Computed values

When the reaction NiCp2(g) + SiH3CH3(g) → NiSi(s) + 2 CpH(g) + 1/2 C2H4(g) + H2(g) is calculated with RPBE//rev-vdW-DF2 (remark: this method missed its lab check, putting depositions too far uphill), the electronic contribution to the reaction energy is -1.00 eV, the free energy change of the reaction at 200 °C, 1 bar of each gas is -1.87 eV, the free energy change of the reaction at 300 °C, 1 bar of each gas is -2.05 eV and the free energy change of the reaction at 400 °C, 1 bar of each gas is -2.22 eV. We ran optB88-vdW//rev-vdW-DF2 on the reaction Ru(MeCp)2(g) + 17/2 CH3OH(g) → Ru(s) + 17/2 CO(g) + 12 CH4(g) (remark: this method missed its lab check, putting depositions too far uphill) and found that its electronic contribution to the reaction energy is -0.29 eV, its free energy change of the reaction at 200 °C, 1 bar of each gas is -8.83 eV, its free energy change of the reaction at 300 °C, 1 bar of each gas is -10.35 eV and its free energy change of the reaction at 400 °C, 1 bar of each gas is -11.86 eV. We ran optB88-vdW//rev-vdW-DF2 on the reaction Ir(EtCp)(cod)(g) + 1/2 Si2Cl6(g) + 4 H2(g) → IrSi(s) + cyclo[C(CHCH3)CHCHCHCH](g) + 2 C2H4(g) + C2H2(g) + 2 CH4(g) + 3 HCl(g) (cod: 1,5-cyclooctadiene) (remark: this method missed its lab check, putting depositions too far uphill) and found that its electronic contribution to the reaction energy is 2.96 eV, its free energy change of the reaction at 200 °C, 1 bar of each gas is -0.35 eV, its free energy change of the reaction at 300 °C, 1 bar of each gas is -1.04 eV and its free energy change of the reaction at 400 °C, 1 bar of each gas is -1.72 eV. When the reaction Co(CO)3(NO)(g) + 2 SiH3CH3(g) → CoSi2(s) + 3 CO(g) + 2 H2(g) + NO(g) + 2 CH4(g) is calculated with rev-vdW-DF2 (remark: this method missed its lab check, putting depositions too far uphill), the electronic contribution to the reaction energy is 1.58 eV, the free energy change of the reaction at 200 °C, 1 bar of each gas is -1.44 eV, the free energy change of the reaction at 300 °C, 1 bar of each gas is -2.03 eV and the free energy change of the reaction at 400 °C, 1 bar of each gas is -2.62 eV. When the reaction Mo((CH3)3CN)2Cl2(g) + 2 HCHO(g) → Mo(s) + 3/2 CH3C(CH2)CH3(g) + 2 HCN(g) + 2 CO(g) + 3 H2(g) + 2 HCl(g) is calculated with RPBE//rev-vdW-DF2 (remark: this method missed its lab check, putting depositions too far uphill), the electronic contribution to the reaction energy is 5.78 eV, the free energy change of the reaction at 200 °C, 1 bar of each gas is -0.33 eV, the free energy change of the reaction at 300 °C, 1 bar of each gas is -1.39 eV and the free energy change of the reaction at 400 °C, 1 bar of each gas is -2.46 eV. When the reaction Ru(tmm)(CO)3(g) + 2 SiH3Cl(g) → RuSi(s) + SiCl2(g) + 2 C2H4(g) + 3 CO(g) + 2 H2(g) (tmm: trimethylenemethane) is calculated with RPBE//rev-vdW-DF2 (remark: this method missed its lab check, putting depositions too far uphill), the electronic contribution to the reaction energy is 2.27 eV, the free energy change of the reaction at 200 °C, 1 bar of each gas is -1.33 eV, the free energy change of the reaction at 300 °C, 1 bar of each gas is -2.03 eV and the free energy change of the reaction at 400 °C, 1 bar of each gas is -2.73 eV. We ran optB88-vdW//rev-vdW-DF2 on the reaction TaI5(g) + 2 SiHCl3(g) + 9/2 H2(g) → TaSi2(s) + 6 HCl(g) + 5 HI(g) (remark: this method missed its lab check, putting depositions too far uphill) and found that its electronic contribution to the reaction energy is 7.31 eV, its free energy change of the reaction at 200 °C, 1 bar of each gas is 4.73 eV, its free energy change of the reaction at 300 °C, 1 bar of each gas is 4.23 eV and its free energy change of the reaction at 400 °C, 1 bar of each gas is 3.73 eV. We ran rev-vdW-DF2 on the reaction 3 Ir(EtCp)(cod)(g) + 5 SiH4(g) → Ir3Si5(s) + 3 cyclo[C(CHCH3)CHCHCHCH](g) + 3 CHCCCH(g) + 6 C2H2(g) + 41/2 H2(g) (cod: 1,5-cyclooctadiene) (remark: this method missed its lab check, putting depositions too far uphill) and found that its electronic contribution to the reaction energy is 26.43 eV, its free energy change of the reaction at 200 °C, 1 bar of each gas is 5.66 eV, its free energy change of the reaction at 300 °C, 1 bar of each gas is 2.07 eV and its free energy change of the reaction at 400 °C, 1 bar of each gas is -1.59 eV. We ran RPBE//rev-vdW-DF2 on the reaction Co(acac)3(g) + Al(CH3)3(g) → CoAl(s) + 4 CH3CCH(g) + 6 CO(g) + 7 H2(g) (acac: acetylacetonate) (remark: this method missed its lab check, putting depositions too far uphill) and found that its electronic contribution to the reaction energy is 13.81 eV, its free energy change of the reaction at 200 °C, 1 bar of each gas is 1.37 eV, its free energy change of the reaction at 300 °C, 1 bar of each gas is -0.79 eV and its free energy change of the reaction at 400 °C, 1 bar of each gas is -2.95 eV. When the reaction ScCp3(g) + 3/2 [Al(N(CH3)2)3]2(g) → Al3Sc(s) + 9 CH3NCH2(g) + 15/2 C2H2(g) + 9/2 H2(g) is calculated with RPBE//rev-vdW-DF2 (remark: this method missed its lab check, putting depositions too far uphill), the electronic contribution to the reaction energy is 26.97 eV, the free energy change of the reaction at 200 °C, 1 bar of each gas is 10.30 eV, the free energy change of the reaction at 300 °C, 1 bar of each gas is 7.33 eV and the free energy change of the reaction at 400 °C, 1 bar of each gas is 4.34 eV. When the reaction Ni(acac)2(g) + 2 Al(CH3)3(g) → Ni(s) + 2 Al(acac)(CH3)2(g) + C2H2(g) + 2 H2(g) (acac: acetylacetonate) is calculated with optB88-vdW//rev-vdW-DF2 (remark: this method missed its lab check, putting depositions too far uphill), the electronic contribution to the reaction energy is -1.38 eV, the free energy change of the reaction at 200 °C, 1 bar of each gas is -2.71 eV, the free energy change of the reaction at 300 °C, 1 bar of each gas is -2.92 eV and the free energy change of the reaction at 400 °C, 1 bar of each gas is -3.13 eV. We ran optB88-vdW//rev-vdW-DF2 on the reaction IrCp(CO)2(g) + 1/2 CH3CH2OH(g) → Ir(s) + CpH(g) + 1/2 CH3CHO(g) + 2 CO(g) (remark: this method missed its lab check, putting depositions too far uphill) and found that its electronic contribution to the reaction energy is 1.53 eV, its free energy change of the reaction at 200 °C, 1 bar of each gas is -0.05 eV, its free energy change of the reaction at 300 °C, 1 bar of each gas is -0.34 eV and its free energy change of the reaction at 400 °C, 1 bar of each gas is -0.63 eV. We ran optB88-vdW//rev-vdW-DF2 on the reaction NbBr5(g) + Si2Cl6(g) + 11/2 H2(g) → NbSi2(s) + 5 HBr(g) + 6 HCl(g) (remark: this method missed its lab check, putting depositions too far uphill) and found that its electronic contribution to the reaction energy is 7.30 eV, its free energy change of the reaction at 200 °C, 1 bar of each gas is 4.70 eV, its free energy change of the reaction at 300 °C, 1 bar of each gas is 4.18 eV and its free energy change of the reaction at 400 °C, 1 bar of each gas is 3.67 eV. We ran r²SCAN+rVV10//rev-vdW-DF2 on the reaction 2 Ru(chd)(CO)3(g) + Si3H8(g) → Ru2Si3(s) + 2 C6H6(g) + 6 CO(g) + 6 H2(g) (chd: 1,3-cyclohexadiene) (remark: this method missed its lab check, putting depositions too far uphill) and found that its electronic contribution to the reaction energy is 1.92 eV, its free energy change of the reaction at 200 °C, 1 bar of each gas is -5.59 eV, its free energy change of the reaction at 300 °C, 1 bar of each gas is -6.96 eV and its free energy change of the reaction at 400 °C, 1 bar of each gas is -8.32 eV. When the reaction 3/2 MoSi2(s) + MoOCl4(g) → 1/2 Mo5Si3(s) + 1/2 SiO2(s) + SiCl4(g) is calculated with optB88-vdW//rev-vdW-DF2 (remark: this method missed its lab check, putting depositions too far uphill), the electronic contribution to the reaction energy is -3.70 eV, the free energy change of the reaction at 200 °C, 1 bar of each gas is -3.55 eV, the free energy change of the reaction at 300 °C, 1 bar of each gas is -3.52 eV and the free energy change of the reaction at 400 °C, 1 bar of each gas is -3.50 eV. When the reaction Rh(EtCp)(cod)(g) + 15 O2(g) → Rh(s) + 15 CO2(g) + 21/2 H2(g) (cod: 1,5-cyclooctadiene) is calculated with optB88-vdW//rev-vdW-DF2 (remark: this method missed its lab check, putting depositions too far uphill), the electronic contribution to the reaction energy is -58.46 eV, the free energy change of the reaction at 200 °C, 1 bar of each gas is -65.35 eV, the free energy change of the reaction at 300 °C, 1 bar of each gas is -66.46 eV and the free energy change of the reaction at 400 °C, 1 bar of each gas is -67.61 eV.